Q: What does r2SCAN+rVV10 give for the reaction P-O + H2 → P-H + H-O of one molecule with one P-O bond in phosphosilicate glass with one P to eight Si (modelled as Si32P4O74) (at one 1.57 Å bond picked as typical, with the attacked P bonded to 4 O, and the leaving O to 1 P and 1 Si at an angle of 153° to the bond, before the molecule comes) (remark: the glass is a bond-switching model)?
A: The Bader charge of the attacked P is 3.78 e and the Bader charge of the leaving O is -1.61 e.